According to DFT-HSE06, orthorhombic Au6AgPd (Cmmm) (constrained to the Au6LiAg lattice) has a density of states within about 0.2 eV of the Fermi energy of 0.265 states/eV per atom.

At the DFT-HSE06 level, rhombohedral SrAu2Zn (R-3m) (remark: without LO-TO splitting) shows a maximum zone-center phonon frequency (no LO-TO splitting) of 159 cm^-1.

At the DFT-PBEsol level, monoclinic Rh3PdPt2O6 (C2/m) shows a polycrystalline longitudinal elastic wave velocity v_l of 5.342 km s⁻¹, a transverse sound velocity v_t of the polycrystalline aggregate of 2.414 km s⁻¹ and a Debye temperature from elastic wave velocities of 356.9 K.

At the HISS level, monoclinic Ag2CdSnSe4 (Pm) shows a volume per atom of 28.3 Å3/atom.